DFT results

[r²SCAN with spin–orbit coupling] Sr2GaTaO6 in Fm-3m: spin-splitting parameter α of the conduction band = 0.00 eV Å
[r²SCAN+rVV10] Ac4SeS5 in Immm: n-type DOS effective mass = 1.1 m_0, effective density of states at the conduction band edge at 300 K = 2.7e+19 cm⁻³, CB1–CB2 separation = 2.04 eV, hole effective mass = 1.6 m_0, hole density-of-states effective mass = 4.9 m_0, hole effective density of states (Nv) at 300 K = 2.7e+20 cm⁻³
[r2SCAN] pyrochlore Zr2Y2O7: ⟨V_Bader⟩(Y) = 12.7 Å^3, ⟨V_Bader⟩(Zr) = 10.0 Å^3, ⟨V_Bader⟩(O) = 14.1 Å^3
[r2SCAN] barium germanide (Ba2Ge) in Pnma: mean Bader charge on barium atoms = 1.08 e, mean Bader charge on germanium atoms = -2.17 e